According to BEEF-vdW on rev-vdW-DF2 geometries, an ordered monolayer of the thiol C12H26S (R-SH → RS* + ½ H2, R = dodecyl) on bare Al(111) (4.84 molecules per nm², 1 per cell) (remark: not checked against measurements) has a work function of the surface without the monolayer of 4.32 eV.